compound, symmetry, functional, Zn-site bond length averaged over the 6 nearest neighbours [Å]
zinc pyroarsenate, "C2/m, monoclinic", GGA-PBE, 2.161